Calculated properties

When the reaction La-O + CH3OH → La-OCH3 + H-O of one molecule with one La-O bond in amorphous LaAlO3 (mean over 3 typical bonds) is calculated with r2SCAN+rVV10 (remark: barely checked against measurements; a learned potential made the glass; probably about 0.2 eV too low, to judge by coupled cluster on molecules; the search is unsure in glasses with a metal; many such bonds gave no path; at some sites the attacked bond doesn't fully break; a higher saddle may lie on the way; at some sites it includes a lasting rearrangement of the glass), the saddle-point energy (isolated molecule + pristine glass taken as zero) is 2.23 eV.
When the reaction O-H* + Si2Cl6 → O-Si(SiCl3)Cl2* + HCl (first ligand exchange; SiCl3 = trichlorosilyl) on dried amorphous SiO2, with strained, exposed Si and 1.4 free OH per nm² (1.45 nm² cell) is calculated with r2SCAN+rVV10 (remark: this method missed its lab check on barriers; one patch of a glass that a learned potential made), the ΔE‡ relative to separated reactants is 0.11 eV and the reverse activation energy relative to the adsorbed products is 0.66 eV.
When the reaction Si-F + H2S → Si-SH + HF of one molecule with one Si-F bond in amorphous fluorinated silicon oxide (SiOF) with 7 at.% fluorine (simulation cell Si36F8O68) (cleavage of one 1.58 Å bond chosen for a low-lying transition state, between an attacked Si bonded to 1 F and 3 O and a leaving F bonded to 1 Si) is calculated with r2SCAN+rVV10 (remark: barely checked against measurements; the glass is a bond-switching model; probably about 0.2 eV too low, to judge by coupled cluster on molecules), the saddle-point energy (isolated molecule + pristine glass taken as zero) is 1.52 eV and the E_TS − E(lowest state of the molecule beside the bond) is 2.01 eV.
When the reaction Si-Si + H2S → Si-SH + H-Si of one molecule with one Si-Si bond in a-Si:H supercell of composition H12Si108 (hydrogen atomic fraction 10%) (minimum over the sampled bonds of this type) is calculated with r2SCAN+rVV10 (remark: barely checked against measurements; a learned potential made the glass; some cells of the glass have a lower form; probably about 0.2 eV too low, to judge by coupled cluster on molecules), the saddle-point energy (isolated molecule + pristine glass taken as zero) is 0.43 eV.